SnIn2ZrO6 in R32 was studied in r2SCAN, where its E_f equals -2.0 eV atom⁻¹.
indium arsenate in P3_121 was studied in PBE+D3(BJ) (remark: doubtful: it includes the strain energy of another functional's geometry), where its E_f equals -1.2 eV atom⁻¹. In experiments on InAsO4 (phase not stated), the formation enthalpy is -233.8 kcal/mol (298 K).